tetragonal La-Ti-Pd compound La3TiPd12 in P4/mmm, neutral palladium vacancy (site 1 of 5), 32-atom cell / DFT-r2SCAN / density of states within about 0.4 eV of the Fermi energy 0.266 states/eV per atom
trigonal Hf3S4Te2 in P3m1, neutral hafnium vacancy (site 2 of 3), 36-atom cell / HSE06+D3(BJ) (remark: doubtful: the cell, or its vacuum, may be too small for this result) / density of states within about 0.4 eV of the Fermi energy 0.102 states/eV per atom